At the SevenNet-0 (machine-learned potential) level, the cadmium zinc phosphide CdZn₂P₂ [P4̄2m] shows a mean atomic volume of 20.6 Å^3/atom.

At the PBEsol level, the indium aluminum nitride InAl₂N₃ [Cc] ((010) in-plane biaxial strain of -0.75%) shows a mean atomic volume of 11.8 Å^3/atom.

At the WC level, SnSiGe₂ [P4̄m2] (+3.6% [001] uniaxial strain) shows a mean atomic volume of 25.2 Å^3/atom.

According to Stillinger-Weber (force field), CdZnS2 [Ima2] (-1.5% biaxial strain in the (100) plane) has a mean atomic volume of 21.8 Å^3/atom.

At the PBE level, Zn5S3SeTe [R3m] (-3.6% biaxial strain in the (0001) plane) shows a mean atomic volume of 21.5 Å^3/atom.

At the PBEsol level, HfZrTi₂Ge₂Si₆ [C2] shows a mean atomic volume of 15.3 Å^3/atom.

At the MACE-MPA-0 (machine-learned potential) level, Sr2HfRuO6 [I4/m] (+2% biaxial strain in the (001) plane) shows a mean atomic volume of 13.6 Å^3/atom.

According to MACE-MPA-0+D3(BJ) (machine-learned potential), In₈Se₅S₃ [P3m1] has a mean atomic volume of 29.1 Å^3/atom.